Formula & Symmetry & Case & Method & Result & observed \\
\hline
Fe$_{2}$BiScO$_{6}$ & R3 & spins alternating (0001) planes & DFT (LDA) & lattice constant a 5.295 Å; lattice constant c 13.48 Å; density 7.028 g/cm³; mean distance to the nearest neighbour 1.974 Å & - \\
MgGe$_{2}$SiO$_{5}$ & P3m1 & - & rVV10 & lattice constant a 3.014 Å; lattice constant c 15.40 Å; density 3.805 g/cm³; mean distance to the nearest neighbour 1.936 Å & - \\
NiCoMn$_{2}$Sb$_{2}$ & R3m & at 12 GPa & DFT-PBEsol & lattice constant a 3.976 Å; lattice constant c 19.53 Å; density 8.778 g/cm³; mean distance to the nearest neighbour 2.426 Å; shortest distance from Sb to its first shell of neighbours 2.423 Å; longest distance from Sb to its first shell of neighbours 2.454 Å & - \\
SnMgO$_{2}$ & P4mm & at 2 GPa & PBE+D3(BJ) & lattice constant a 3.838 Å; lattice constant c 4.302 Å; density 4.585 g/cm³; mean distance to the nearest neighbour 2.048 Å; mean distance from the Mg site to its 4 nearest neighbours 1.997 Å & - \\
Ag5CuSn2 & Pm & +1% biaxial strain in the (001) plane & DFT-PBE & lattice constant a 5.185 Å; lattice constant b 4.843 Å; lattice constant c 5.942 Å; density 9.351 g/cm³; mean distance to the nearest neighbour 2.907 Å; shortest distance from Ag to its first shell of neighbours 2.874 Å & - \\
rhombohedral AlLaO$_{3}$ & R-3c & - & DFT (LDA) & lattice constant a 5.309 Å; lattice constant c 12.95 Å; density 6.741 g/cm³; mean distance to the nearest neighbour 2.002 Å; shortest distance from Al to its first shell of neighbours 1.882 Å; longest distance from Al to its first shell of neighbours 1.882 Å & a = 3.79 Å (pseudo-cubic perovskite, single crystal, pseudo-cubic lattice parameter), density 6.51 g/cm³ (pseudocubic perovskite, single crystal, 298 K) \\
TiNbRu4IrAl3 & Amm2 & - & DFT-PBEsol & lattice constant a 3.061 Å; lattice constant b 4.296 Å; lattice constant c 21.24 Å; density 9.730 g/cm³; mean distance to the nearest neighbour 2.558 Å & - \\
PbSi$_{4}$C$_{5}$ & R3m & -2.4% biaxial strain in the (0001) plane & DFT-PBE & lattice constant a 3.140 Å; lattice constant c 40.24 Å; density 5.502 g/cm³; mean distance to the nearest neighbour 1.906 Å; shortest distance from C to its first shell of neighbours 1.830 Å; longest distance from C to its first shell of neighbours 1.921 Å & - \\